Computed values

1. CH3CHO adsorbate on Pt(111): RPBE//rev-vdW-DF2 (remark: the same calculation in rev-vdW-DF2 missed its lab check) adsorption energy (negative if bound) 0.46 eV, formation energy (against CH4(g), H2O(g) and H2(g)) 3.17 eV
2. Cu(iPr-amd) adsorbed on Al-terminated θ-CuAl2(001) precovered with 16.4 H per nm², 1.83 nm² cell, iPr-amd: N,N'-diisopropylacetamidinate: rev-vdW-DF2 (remark: this method missed its lab check on clean surfaces; the surface itself rearranges; the layer rearranges into a higher form than its reference, and a lower one may exist; may include a further rebuilding of the surface) adsorption energy (negative if bound) -4.17 eV, change in adsorption energy from the clean surface (positive if weaker) 0.14 eV
3. Al(hfac)Cl2 adsorbed on Al/Cu-terminated η2-CuAl(001) (axes b < c < a), hfac: hexafluoroacetylacetonate: r²SCAN+rVV10//rev-vdW-DF2 (remark: the same calculation in rev-vdW-DF2 missed its lab check) adsorption energy (negative if bound) -3.35 eV, formation energy (against Al(s), HCl(g), H2O(g), CH4(g), HF(g) and H2(g)) 3.02 eV
4. AlH2(iPr-amd) adsorbed on Al-terminated NiAl(100), iPr-amd: N,N'-diisopropylacetamidinate: RPBE//rev-vdW-DF2 (remark: the same calculation in rev-vdW-DF2 missed its lab check; some starts fell apart, so it may be short-lived) adsorption energy (negative if bound) -0.83 eV, formation energy (against Al(s), CH4(g), NH3(g) and H2(g)) 7.11 eV